Computed values

Task: estimate the r2SCAN+rVV10//rev-vdW-DF2 result for the decomposition of surface-bound CH3C(O)CHC(CH2)O to surface-bound CH2C(O)CHC(CH2)O and hydrogen adatom on Mo(111) (remark: the same calculation in rev-vdW-DF2 missed its lab check).
Answer: activation barrier relative to the adsorbed reactant 0.22 eV

Task: estimate the optB88-vdW//rev-vdW-DF2 result for Al–Me-amd bond scission in Al(Me-amd)I2* to AlI2* + Me-amd* on the Al/Sc-terminated Al3Sc(111) slab (Me-amd: N,N'-dimethylacetamidinate) (remark: the same calculation in rev-vdW-DF2 missed its lab check; an adsorbate has partly split; DFT didn't follow the whole path).
Answer: activation barrier relative to the adsorbed reactant 0.89 eV

Q: What does optB88-vdW//rev-vdW-DF2 give for the reaction AlH2(Cp)* → AlH(Cp)* + H* on Al/Ir-terminated IrAl(110) (remark: the same calculation in rev-vdW-DF2 missed its lab check; a bond is so stretched that an adsorbate may be little more than its pieces; the saddle has no imaginary mode on a rigid slab)?
A: The activation barrier relative to the adsorbed reactant is 0.28 eV.

Q: What does r2SCAN+rVV10//rev-vdW-DF2 give for the decomposition of surface-bound CH2C(O)O to surface-bound CHC(O)O and hydrogen adatom on Ir(111) (remark: the same calculation in rev-vdW-DF2 missed its lab check)?
A: The activation barrier relative to the adsorbed reactant is 0.77 eV.

Q: What does r2SCAN+rVV10//rev-vdW-DF2 give for the reaction CH3NCCH2* → CH2CNCH2* + H* on Al-terminated RuAl(100) (remark: the same calculation in rev-vdW-DF2 missed its lab check; the barrier may be too low, as DFT didn't follow the whole path)?
A: The activation barrier relative to the adsorbed reactant is 1.20 eV and the transition-state energy relative to the gas-phase reactant is -1.28 eV.

Task: estimate the rev-vdW-DF2 result for the reaction Ti(N(CH3)2)(NH)* → Ti(N(CH3)2)N* + H* on N/Ti-terminated TiN(100) (remark: this method missed its lab check; the barrier may be too low, as DFT didn't follow the whole path).
Answer: activation barrier relative to the adsorbed reactant 1.00 eV

Q: What does rev-vdW-DF2 give for the reaction SiH2Cl* → SiHCl* + H* on Co/Si-terminated CoSi(100) (remark: this method missed its lab check; the top lies below the separated reactants or products)?
A: The activation barrier relative to the adsorbed reactant is 0.18 eV.

Q: What does RPBE//rev-vdW-DF2 give for the reaction CH3NCH2* → CH3NCH* + H* on Al/Co-terminated CoAl(110)?
A: The activation barrier relative to the adsorbed reactant is 0.06 eV and the transition-state energy relative to the gas-phase reactant is -0.88 eV.

Q: What does r2SCAN+rVV10//rev-vdW-DF2 give for the reaction Ru(EtCp)2* → Ru(cyclo[C(CHCH3)CHCHCHCH])(EtCp)* + H* on Ru(0001) precovered with 7.5 O per nm² (lateral cell area: 1.59 nm²) (remark: the same calculation in rev-vdW-DF2 missed its lab check on clean surfaces' barriers; the barrier may be too high, as the path starts above the reactants' lowest state)?
A: The activation barrier relative to the adsorbed reactant is 0.93 eV and the change in transition-state energy from the clean surface, with both energies relative to the gas is 0.76 eV.

Q: What does r2SCAN+rVV10//rev-vdW-DF2 give for the reaction CH2OH* → HCHO* + H* on Si-terminated tetragonal WSi2(112) (remark: the same calculation in rev-vdW-DF2 missed its lab check)?
A: The activation barrier relative to the adsorbed reactant is 0.82 eV.

Q: What does RPBE//rev-vdW-DF2 give for the reaction Co(Me-amd)* → Co(CH3NC(CH3)NCH2)* + H* on Co(0001) (Me-amd: N,N'-dimethylacetamidinate)?
A: The activation barrier relative to the adsorbed reactant is 0.69 eV.

Task: estimate the r2SCAN+rVV10//rev-vdW-DF2 result for *CHNH2 → *CNH2 + *H on NiSi2(111) (Si-terminated) (remark: the same calculation in rev-vdW-DF2 missed its lab check).
Answer: activation barrier relative to the adsorbed reactant 1.62 eV

Task: estimate the r2SCAN+rVV10//rev-vdW-DF2 result for CH3CH(CH3)OH(ads) → CH3CH(CH3)O(ads) + H(ads) on Al-terminated γ-TiAl(110) (remark: the same calculation in rev-vdW-DF2 missed its lab check; the slab's lower magnetic state isn't used).
Answer: activation barrier relative to the adsorbed reactant 0.45 eV and transition-state energy relative to the gas-phase reactant -0.48 eV

Task: estimate the optB88-vdW//rev-vdW-DF2 result for the reaction SiBrI2* → SiI2* + Br* on Si/Ti-terminated C54-TiSi2(131) (axes a < b < c) (remark: the same calculation in rev-vdW-DF2 missed its lab check).
Answer: activation barrier relative to the adsorbed reactant 0.13 eV

Task: estimate the r2SCAN+rVV10//rev-vdW-DF2 result for the reaction Rh(acac)(cod)* → Rh(cod)* + acac* on Rh(111) precovered with 5.7 NH per nm² (1.57 nm² cell, acac: acetylacetonate, cod: 1,5-cyclooctadiene) (remark: the same calculation in rev-vdW-DF2 missed its lab check on clean surfaces' barriers; the slab's lower magnetic state isn't used).
Answer: activation barrier relative to the adsorbed reactant 0.70 eV and transition-state energy relative to the gas-phase reactant -0.87 eV

Task: estimate the rev-vdW-DF2 result for the reaction chain-C6* → 2 CCC* on Si-terminated tetragonal MoSi2(112) (chain-C6: a chain of bare carbon atoms) (remark: this method missed its lab check).
Answer: activation barrier relative to the adsorbed reactant 2.65 eV